Computed values

Task: estimate the r2SCAN result for CuZnCr4Se8 in F-43m.
Answer: magnetization M 0.80 μB/atom

Q: What does r2SCAN give for GdMoO4F in P2_1/c?
A: The magnetization M is 0.00 μB/atom.

Task: estimate the r2SCAN result for PdGaF6 in P-1.
Answer: magnetization M 0.00 μB/atom

Task: estimate the r2SCAN result for TlFe2S3 in P2_1/m.
Answer: magnetization M 0.00 μB/atom

Task: estimate the r2SCAN result for PdP3O9 in P-1.
Answer: magnetization M 0.08 μB/atom

Q: What does r2SCAN give for MgIrO4 in Pnc2?
A: The magnetization M is 0.00 μB/atom.

Task: estimate the r2SCAN result for Ni2GaS3 in Cc.
Answer: magnetization M 0.00 μB/atom

Task: estimate the r2SCAN+U result for Mn5CrO8 in C2/m.
Answer: magnetization M 0.00 μB/atom

Q: What does r2SCAN+U give for tetragonal BiFeO3?
A: The magnetization M is 0.00 μB/atom.
Experimentally, BiFeO3 (perovskite) has a saturation moment per atom of 0.01 μB (in a saturating field, 5 K, weak ferromagnetism of canted antiferromagnet, epitaxial film, SQUID magnetometry).

Q: What does r2SCAN give for CuInF6 in R-3?
A: The magnetization M is 0.00 μB/atom.

Task: estimate the r2SCAN+U result for Ba2NiRhO6 in Fm-3m.
Answer: magnetization M 0.00 μB/atom

Task: estimate the r2SCAN result for Ba2IrO4 in I4/mmm.
Answer: magnetization M 0.13 μB/atom

Task: estimate the r2SCAN result for LaMn2SiN in Cmcm.
Answer: magnetization M 0.00 μB/atom

Task: estimate the r2SCAN result for LaCrOS2 in Pnma.
Answer: magnetization M 0.60 μB/atom

Q: What does r2SCAN give for V4SiSe4S4 in F-43m?
A: The magnetization M is 0.00 μB/atom.

Task: estimate the r2SCAN+U result for La4Ni3O8 in I4/mmm.
Answer: magnetization M 0.00 μB/atom

Task: estimate the r2SCAN+U result for RbMnZrF7 in Cmcm.
Answer: magnetization M 0.00 μB/atom

Q: What does r2SCAN+U give for Ba7Ca2Mn5O20 in R-3m?
A: The magnetization M is 0.00 μB/atom.

Q: What does r2SCAN+U give for BiCoIrO6 in P4_2nm?
A: The magnetization M is 0.00 μB/atom.

Task: estimate the r2SCAN+U result for NaUO3 in Pnma.
Answer: magnetization M 0.00 μB/atom

Q: What does r2SCAN+U give for ZnMnF4 in P21/c?
A: The magnetization M is 0.00 μB/atom.

Q: What does r2SCAN+rVV10 give for CuSb2Xe4F20 in I-4?
A: The magnetization M is 0.04 μB/atom.

Task: estimate the r2SCAN result for CaCuMg30O32 in P4/mmm.
Answer: magnetization M 0.00 μB/atom

Task: estimate the r2SCAN+rVV10 result for CsCuUS3 in Cmcm.
Answer: magnetization M 0.33 μB/atom

Q: What does r2SCAN give for PdHfF6 in Fm-3m?
A: The magnetization M is 0.00 μB/atom.

Q: What does r2SCAN give for CuAl2Cr3Se8 in R3m?
A: The magnetization M is 0.00 μB/atom.

Task: estimate the r2SCAN+U result for orthorhombic LuCrO3.
Answer: magnetization M 0.00 μB/atom

Task: estimate the r2SCAN result for Cu2MnCr3Se8 in R-3m.
Answer: magnetization M 0.80 μB/atom

Task: estimate the r2SCAN+U result for WO2 in Fm-3m.
Answer: magnetization M 0.67 μB/atom

Q: What does r2SCAN give for Pd(BF4)F in P4/n?
A: The magnetization M is 0.00 μB/atom.

Task: estimate the r2SCAN+U+rVV10 result for CsNiCl3 in P63/mmc.
Answer: magnetization M 0.00 μB/atom

Q: What does r2SCAN give for NiScON in P4/mmm?
A: The magnetization M is 0.00 μB/atom.